| crystal | symmetry | system | functional | remark | result | experimental value |
|---|---|---|---|---|---|---|
| AgPd₂Mg | P4/mmm | - | MS1 | doubtful: it relaxed to a cell whose proportions differ from the given one's by over 8% | density of states within about 0.2 eV of the Fermi energy 0.384 states/eV per atom; mean Fermi speed 6.297 10⁵ m/s | - |
| SbN₉ | R3̄ | 0.5 GPa | PET-OMAD-S+D3(BJ) (machine-learned potential) | - | average volume per atom 13.1 A^3/atom | - |
| KBiSeTe | R3m | - | DFT-r2SCAN | - | ΔE_f -0.82 eV/atom | - |
| Ta₃YO₉ | Pnma | - | DFT-PBEsol | - | static relative permittivity 39.0 | - |
| Cr₄W₄Ta | I4/mmm | - | r2SCAN+rVV10 | - | average volume per atom 14.1 A^3/atom | - |
| Al₂Si₄Se₁₁ | P1̄ | - | r2SCAN+D3(BJ) | doubtful | reciprocal of the direction-averaged inverse hole effective mass 1.835 m0 | - |
| CdPdMnTi | Pmmm | -1.5% (010) biaxial strain | DFT-PBEsol | doubtful | calculated band-gap energy 0.00 eV | - |
| Al₂Co₃Se₆ | R3 | - | DFT-HSE06 | - | mass density 4.392 g/cm^3; ⟨d_NN⟩ 2.400 Å; lattice parameter a 6.906 Å; c-axis lattice parameter 19.35 Å; mean bond length between the Co site and its 4 nearest neighbours 2.457 Å | - |
| ZnAg₂AsSeS₃ | Cm | ordered Cm structure with 67% unlike-atom pairs | WC | - | density of states within about 0.4 eV of the Fermi energy 0.309 states/eV per atom | - |
| Mn₃Ge | I4/mmm | - | DFT-HSE06 | - | density of states within about 0.2 eV of the Fermi energy 0.292 states/eV per atom; spin polarisation near the Fermi level -51.45 %; maximum spin magnetic moment on a single atom 3.969 Bohr magnetons | ordered moment 3.3 μB (D0_22, for Mn, 298 K, composition Mn3.4Ge, site I, alternative solution) |
| Hf3SnS7Se | P3m1 | - | MACE-MPA-0+D3(BJ) (machine-learned potential) | - | average volume per atom 22.1 A^3/atom | - |
| CrOCl | - | two-dimensional crystal, uniaxial strain of -1% in the sheet plane, transverse to the shortest primitive vector | DFT-PBEsol | - | ionization energy 5.47 eV | - |